Simulation summary

* CaSn<sub>2</sub> (space group Cmcm, orthorhombic): HISS lowest optical phonon at the zone centre (negative if imaginary) 28.37 cm⁻¹
* Zr<sub>4</sub>CN<sub>3</sub> (space group R-3m, rhombohedral), at 9 GPa: HSE calculated band gap 0.00 eV